First-principles data

Formula	Case	Method	Remark	Adsorption energy of the reacted state relative to the gas-phase molecule (negative if exothermic) [eV]
Ge2H6(ads) on clean Cu(111)	coverage 1.14 per nm², reacted: split into Ge2H5 (on Cu) and H (on Cu), 1 Ge-H bond opened	rev-vdW-DF2	the same calculation in r2SCAN+rVV10 missed its lab check; other products may be lower	-1.13
Hf(OiPr)4 adsorbed on α-cristobalite SiO2(101) with 4.9 single silanols per nm²	coverage 0.61 per nm², reacted: HfC12H29O4 (with H from the surface, on O)	ωB97M-V//r2SCAN+rVV10	the same calculation in r2SCAN+rVV10 missed its lab check; counts from the monomer, though the vapour can be largely dimers; other products may be lower	-2.43
C2H4/Si(100)-(2×1) with NH2 and H on opposite ends of each dimer and every NH2 on the same side of the row	coverage 0.85 per nm², reacted: 2 of its C on 1 Si, inserted into a surface bond, and in the surface 1 Si-Si bond opened	ωB97M-V//r2SCAN+rVV10	not checked against measurements; other products may be lower	-1.39
F2 on amorphous HfO2 with 6.7 OH/nm²	coverage 0.84 per nm², reacted: split into 2 × F (on Hf), 1 F-F bond opened	r2SCAN+rVV10	not checked against measurements; one small patch, and a learned potential made the glass	-4.01
GaCl3 adsorbed on the clean TiN(100) surface	coverage 0.86 per nm², reacted: split into GaCl (on Ti) and 2 × Cl (on Ti), 2 Ga-Cl bonds opened	r2SCAN+rVV10	this method missed its lab check; counts from the monomer, though the vapour can be largely dimers; other products may be lower	-3.41
H2O adsorbate on a bare β-Si3N4(0001) slab	coverage 0.67 per nm², reacted: split into OH (on Si) and H (on N), 1 O-H bond opened	HSE06-D3//r2SCAN+rVV10	not checked against measurements; the surface is metastable, as it has a lower form; other products may be lower	-4.11
HF on amorphous Al2O3 (7.2 F per nm²)	coverage 0.90 per nm², reacted: split into F (on Al) and H (on O), 1 F-H bond opened	rev-vdW-DF2//r2SCAN+rVV10	not checked against measurements; one small patch, and a learned potential made the glass; the surface is metastable, as it has a lower form; other products may be lower	-1.63
tBuOH adsorbed on Si0.5Ge0.5(100)-(2×1), with one H on each dimer atom	coverage 0.82 per nm², reacted: split into C4H9O (on Si) and H (on Ge), 1 O-H bond opened	RPBE-D3//r2SCAN+rVV10	not checked against measurements; one random arrangement of the alloy; other products may be lower	-0.72
H2S(ads) on clean Ru(0001)	coverage 0.99 per nm², reacted: split into S (on Ru) and 2 × H (on Ru), 2 S-H bonds opened	RPBE	the same calculation in r2SCAN+rVV10 missed its lab check; other products may be lower	-3.08
SiH3(ads) on clean Mo(110)	coverage 0.89 per nm², reacted: split into SiH (on Mo) and 2 × H (on Mo), 2 Si-H bonds opened	rev-vdW-DF2	the same calculation in r2SCAN+rVV10 missed its lab check; other products may be lower	-4.57
InMe3 adsorbed on bare cubic TaN(100), distorted	coverage 0.65 per nm², reacted: split into InCH3 (on Ta) and 2 × CH3 (on Ta), 2 In-C bonds opened	r2SCAN+rVV10	this method missed its lab check; the thin slab distorts; the surface is metastable, as it has a lower form; other products may be lower	-2.88
BCl3 adsorbed on hydroxylated wurtzite ZnO(10-10), with 3.0 terminal OH, 3.0 bridging OH and 3.0 H2O per nm²	coverage 0.75 per nm², reacted: split into BOHCl2 (with OH from the surface, unbound) and Cl (on Zn), 1 B-Cl bond opened	r2SCAN+rVV10	not checked against measurements; other products may be lower	-1.99
SiMe2(NMe2)2 adsorbed on hydroxylated anatase TiO2(001), with 4.7 terminal OH per nm²	coverage 0.78 per nm², reacted: SiC6H19N2 (with H from the surface, unbound)	ωB97M-V//r2SCAN+rVV10	not checked against measurements; the real surface's reconstruction is left out; other products may be lower	-1.37
F2 adsorbed on amorphous InGaZnO4 with 6.9 OH per nm²	coverage 0.86 per nm², reacted: split into F (on Ga and Zn) and F (on Ga), 1 F-F bond opened	rev-vdW-DF2//r2SCAN+rVV10	not checked against measurements; one small patch, and a learned potential made the glass; the surface is metastable, as it has a lower form	-3.47
HfCp2Cl2 adsorbed on bare monoclinic WO3(001)	coverage 0.92 per nm², reacted: split into HfC10H10Cl (on O and W) and Cl (on W), 1 Hf-Cl bond opened	RPBE-D3//r2SCAN+rVV10	not checked against measurements; other products may be lower	-0.95
dicobalt hexacarbonyl tert-butylacetylene adsorbed on bare bixbyite In2O3(111)	coverage 0.56 per nm², reacted: 2 of its C on 1 O, 1 of its Co on 1 O, 2 of its O on 1 In, rearranged, and in the adsorbate 2 Co-C bonds opened and 1 C-C, 1 Co-O and 1 Co-C bonds formed, and in the surface 3 In-O bonds opened	r2SCAN+rVV10	not checked against measurements; electrons probably enter the slab's conduction band, so it's sensitive to the cell and method; other products may be lower	-2.98